{"formula": "ordered Mg0.75Zn0.25O", "sg": "C2/m", "case": "-0.75% biaxial strain in the (100) plane", "xc": "DFT-r2SCAN", "largest O–ligand distance in the first coordination shell [Å]": 2.130, "lattice strain perpendicular to the (100) planes [%]": 0.339}